Computed values

According to HSEsol, AgCu2Al3In (space group Amm2, #38) has a density of states within about 0.4 eV of the Fermi level of 0.302 states/eV per atom.